Calculated properties

According to PBEsol ΔSCF on r2SCAN+rVV10 geometries, a surface Hf atom (bonded to 6 O, and to N of the adsorbate; 1.6 Å below the adsorbate-free surface's top heavy atom) beside intact adsorbed (3-aminopropyl)triethoxysilane on hydroxylated monoclinic HfO2(-111) surface (2.3 terminal OH/nm², 2.3 bridging OH/nm²) (coverage 0.76 per nm²) (remark: its lab check passed, but had no case like this; partly dissociated, with a bond stretched by over 18%; a bond of the surface opens; less sure for a transition metal in a compound) has a Hf 4f7/2 CLS relative to the substrate component of 0.07 eV.
According to r2SCAN ΔSCF on r2SCAN+rVV10 geometries, a Hf atom (in C6H17HfN2Se; bonded to 2 N and Se, and to 2 O of the surface) of the adsorbed product of the step O-Hf(NEtMe)3* + H2Se → O-Hf(NEtMe)2(SeH)* + HNEtMe (earlier: Hf(NEtMe)4 binds at O-H and loses NEtMe as HNEtMe) on α-cristobalite SiO2(101) slab with single (Q3) silanols at a coverage of 4.9 nm⁻² (coverage 0.61 per nm²) (remark: not checked against measurements; the product may have lower forms; less sure for a transition metal in a compound) has a hafnium 4f7/2 photoemission binding-energy shift ΔE_b, referenced to Hf bound to 4 N in tetrakis(ethylmethylamino)hafnium gas of 0.89 eV, an initial-state part of the Hf 4f7/2 shift (relative to Hf bonded to 4 N in gaseous Hf(NEtMe)4) of 1.36 eV and a final-state (screening) part of the Hf 4f7/2 shift (relative to Hf bonded to 4 N in gaseous Hf(NEtMe)4) of -0.47 eV.
According to HSE06 ΔSCF on r2SCAN+rVV10 geometries, a Hf atom (bonded to 4 O, and to 3 O of the surface) of intact adsorbed Hf(OMe)4 on a-Al2O3 (7.2 OH/nm²) (coverage 0.90 per nm²) (remark: not checked against measurements; one small patch, and a learned potential made the glass; the surface is metastable, as it has a lower form; partly dissociated, with a bond stretched by over 18%; a bond of the surface opens; less sure for a transition metal in a compound) has a core-level Hf 4f7/2 binding-energy shift (relative to Hf bonded to 4 O in gaseous Hf(OMe)4) of 0.21 eV.
According to HSE06 ΔSCF on r2SCAN+rVV10 geometries, a Hf atom (in Br3Hf; bonded to 3 Br, and to Cl of the surface) of reacted HfBr4 (split into Br3ClHf (with Cl from the slab, with no bond to the surface) and Br (on Si)) on silicon (100) surface in the 2×1 reconstruction with one chlorine atom bonded to each dimer atom (coverage 0.85 per nm²) (remark: not checked against measurements; other products may be lower; less sure for a transition metal in a compound) has a Hf 4f7/2 XPS peak shift in binding energy, referenced to Hf with 4 bonded Br neighbours in HfBr4 vapour of -0.96 eV.
At the PBEsol ΔSCF on r2SCAN+rVV10 geometries level, a Hf atom (in Cl3Hf; bonded to 3 Cl, and to 3 O of the surface) of the adsorbed product of the step O-H* + HfCl4 → O-HfCl3* + HCl on GaN(0001) with 75% OH and 25% H2O on the top-layer Ga sites (coverage 0.95 per nm²) (remark: not checked against measurements; the slab has an unscreened polarization field; the surface is metastable, as it has a lower form; the product may have lower forms; less sure for a transition metal in a compound) shows a Hf 4f7/2 XPS peak shift in binding energy, referenced to Hf with 4 bonded Cl neighbours in HfCl4 vapour of -2.30 eV.
According to r2SCAN ΔSCF on r2SCAN+rVV10 geometries, a Hf atom (bonded to 4 I, and to O and 2 Ir of the surface) of intact adsorbed HfI4 on (2×2)-O_fcc/Ir(111) at θ_O = 0.25 (coverage 0.98 per nm²) (remark: not checked against measurements; partly dissociated, with a bond stretched by over 18%; at best metastable, as a reacted form is lower; a bond of the surface opens; less sure for a transition metal in a compound) has a Hf 4f7/2 BE shift from Hf with 4 bonded I neighbors in HfI4 vapor (WF of the adsorbate-free surface added) of -2.46 eV, a Hf 4f7/2 BE shift due to initial-state effects, relative to Hf with bonds to 4 I in HfI4 vapor, with the adsorbate-free surface's WF added of -0.54 eV and a final-state (FS) term of the Hf 4f7/2 CLS (ref. Hf bound to 4 I in HfI4 gas, adsorbate-free surface WF added) of -1.92 eV.
At the HSE06 ΔSCF on r2SCAN+rVV10 geometries level, a Hf atom (in C6H18HfN3; bonded to 3 N, and to 3 O of the surface) of the adsorbed product of the step O-H* + Hf(NMe2)4 → O-Hf(NMe2)3* + HNMe2 on hydroxylated (111) surface of MgO with a bridging OH coverage of 13.1 nm⁻² (coverage 1.09 per nm²) (remark: not checked against measurements; the product may have lower forms; less sure for a transition metal in a compound) shows a ΔE_b(Hf 4f7/2) with respect to Hf with 4 N nearest neighbors in gaseous Hf[N(CH3)2]4 of -2.07 eV.